We ran r2SCAN with HSE06 band edges on tin-site aluminum (Al_Sn) in ordered Sn0.5Ge0.5O2 (I41md) (remark: further charges may be stable) and found that its number of unpaired electrons per defect of charge 0 is 1 and its number of unpaired electrons per defect of charge -1 is 0.00.
When interstitial nitrogen (N_i) in Y2ScN3 (P-3m1) is calculated with r2SCAN with HSE06 band edges, the number of unpaired electrons per defect of charge +2 is 1, the number of unpaired electrons per defect of charge +1 is 2, the number of unpaired electrons per defect of charge 0 is 1 and the number of unpaired electrons per defect of charge -1 is 0.00.